Calculated properties

crystal & symmetry & theory & remark & result \\
\hline
In₃MnTi₄ & P4/mmm, no. 123 & r2SCAN & - & main component V_zz of the EFG tensor at Mn 3.30 ×10²¹ V/m²; Mn-site field-gradient asymmetry parameter 0.00; size of the Mn NMR quadrupolar coupling C_Q 26.3 MHz; maximum manganese nuclear quadrupole resonance (NQR) frequency 7.89 MHz \\
Al₆AuGd₂Si₄ & R-3m, no. 166 & r2SCAN & metallic, and in good metals electrons carry most of the heat & bulk modulus divided by modulus of rigidity 1.74; longitudinal acoustic velocity 5.55 km s⁻¹; transverse speed of sound 3.16 km s⁻¹; average sound speed v_avg 3.52 km s⁻¹; characteristic Debye temperature Θ 387 K; κ_min 0.90 W/(m K) \\
CoGaMnTi & Pmmm, no. 47 & r2SCAN & - & average Bader charge of Ti 1.25 e; average Bader charge of Mn -0.13 e; average Bader charge of Co -0.68 e; average Bader charge of Ga -0.44 e \\
Ca₂In₂Mg & P4/mbm, no. 127 & r2SCAN & - & mean atomic volume 29.3 Å^3/atom \\
LiW6CCl18 & P1 & r2SCAN+U & - & elastic stiffness constant C11 21.7 GPa; elastic stiffness constant C12 4.6 GPa; elastic stiffness constant C13 6.9 GPa; elastic stiffness constant C22 20.0 GPa; elastic stiffness constant C23 6.1 GPa; elastic stiffness constant C33 35.5 GPa \\
Nb3Mo(PO4)6 & R3 & r2SCAN+U & - & net magnetization 0.072 T \\
F₇NaTl₂ & R-3m, no. 166 & r2SCAN & - & splitting of the top two valence bands 0.02 eV \\
Zr2NiRhCu2In2 & P-4m2 & r2SCAN & - & unscreened Drude ħω_p 3.45 eV; minimum principal-axis bare plasma energy ħω_p,min 3.37 eV; lowest plasmon energy 13.83 eV; absorptance averaged over the solar spectrum in the opaque limit 48 %; T_vis of a 10 nm film 28 %; width of the energy range where the principal components of Re ε differ in sign 0.00 eV \\